First-principles data

formula  symmetry  case  theory  remark  result
BNV₃  Pnma  -  linear response in r2SCAN  -  electron-phonon coupling constant 0.45
LuScTe₂  P-3m1  -  r2SCAN+rVV10  -  formation energy -1.34 eV/atom
MoNb₃V₇Zr  R3m  -  r²SCAN  -  mass density 7.28 g/cm³; cohesive energy of the solid 5.30 eV/atom; density of states at the Fermi energy 1.414 per eV per atom
Bi4In8Ga4O21  Cm  wavelength: 633, thickness: 10  GGA-PBEsol  -  a* (CIE 1976 L*a*b*) -18; CIELAB b* 2; CIELAB chroma 18; fraction of incident solar radiation absorbed by a flat surface 59 %; T_vis (daylight, 10 nm thick film) 74 %; width of the spectral range with hyperbolic behavior 0.58 eV
BeLi₂S₄Si  I-4  -  HSE  -  computed minimum direct band gap 4.24 eV; mass density 2.10 g/cm³; E_hull (compound itself excluded from the hull) -9 meV atom⁻¹
Ba₂LiNO₄U  Cmme  -  r²SCAN  -  net magnetic moment μ 0.00 μB/atom
Cs₂Hg₂Te₄Zn  Ibam  start: HSE06  GW (G0W0 from HSE06)  -  computed energy gap 2.37 eV
In₃Li₂NaS₃Se₃  P31m  -  r²SCAN  -  computed minimum direct band gap 2.05 eV
BiCsO₆U(100) slab  Imma  -  r²SCAN  may be polar  E_surf 0.52 J m⁻²
AgRb₂TaTe₄  P-1  temperature: 300  Boltzmann equation in PET-MAD, on a structure that the potential relaxed and DFT didn't  -  mean relative phonon linewidth at 300 K (BTE, machine-learning potential) 8.12 %
Ge₂In₄MgN₈Zn  Pm  -  r2SCANh  without LO-TO splitting  highest phonon wavenumber at q = 0 (without LO–TO splitting) 732 1/cm
HfMo₃Si₁₂Ti₂  C222  -  r²SCAN  -  net magnetic moment μ 0.00 μB/atom
BaCsHfNbO₆  F-43m  -  HSE  -  computed energy gap 3.81 eV
LiAlWSiN4  R3m  -  r²SCAN  -  formation energy -1.12 eV/atom
Mo₈NO₁₅  P1  -  GGA-PBEsol  -  formation energy -1.91 eV/atom
As₄Ga₂SnZn  I-42m  -  HSE  -  computed energy gap 0.91 eV